Computed values

amorphous phase of SiO2, one CH4 molecule by transition-state theory on PBE0-D3(BJ) on r2SCAN+rVV10 geometries (remark: not checked against measurements; a learned potential made the glass; uncertain by an order of magnitude or more; a real film may be far more permeable) => log10 permeability in mol/(m s Pa) at 25 °C (dilute-gas limit, median of 5 cells) -42.1, log10 permeability in mol/(m s Pa) at 200 °C (dilute-gas limit, median of 5 cells) -32.2, log10 permeability in mol/(m s Pa) at 400 °C (dilute-gas limit, median of 5 cells) -27.1, log10 permeability in mol/(m s Pa) at 900 °C (dilute-gas limit, median of 5 cells) -21.8
amorphous Si46N32C26H28 (SiCN:H, [H] = 21 at.%), one CO molecule by transition-state theory on r2SCAN+rVV10 (remark: not checked against measurements; the glass is a bond-switching model; for the intact gas, which may also react with the glass; may be too low, as a cell with no path isn't counted; uncertain by an order of magnitude or more; a real film may be far more permeable; in some cells the gas reacts beyond the saddle) => log10 permeability in mol/(m s Pa) at 25 °C (dilute-gas limit, median of 3 cells) -40.3, log10 permeability in mol/(m s Pa) at 200 °C (dilute-gas limit, median of 3 cells) -31.3, log10 permeability in mol/(m s Pa) at 400 °C (dilute-gas limit, median of 3 cells) -26.6
hydrogenated amorphous silicon carbonitride (SiCN:H) with 39% H (modelled as Si36N22C28H54), one NH3 molecule, at one cell's bottleneck, centred 1.9 Å from the nearest atom of the undisturbed glass, closest contact N to H 2.02 Å by transition-state theory on r2SCAN+rVV10 (remark: not checked against measurements; the glass is a bond-switching model; may hold only below about 10^4 Pa; uncertain by an order of magnitude or more; a real film may be far more permeable) => base-10 logarithm of the gas permeability of that cell in mol/(m·s·Pa) at 25 °C in the dilute limit -20.1
amorphous hydrogenated silicon nitride (SiN:H) with 20 atomic percent hydrogen (simulation cell Si44N62H26), one NH3 molecule, at the migration bottleneck of one glass model, inside a ring with 6 Si and 6 N members, centred 0.63 Å from the nearest atom before gas insertion, tightest contact 1.76 Å from guest H to host N by transition-state theory on r2SCAN+rVV10 (remark: not checked against measurements; the glass is a bond-switching model; for the intact gas, which may also react with the glass; uncertain by an order of magnitude or more; a real film may be far more permeable) => base-10 logarithm of the gas permeability of that cell in mol/(m·s·Pa) at 200 °C in the dilute limit -34.3, base-10 logarithm of the gas permeability of that cell in mol/(m·s·Pa) at 400 °C in the dilute limit -28.9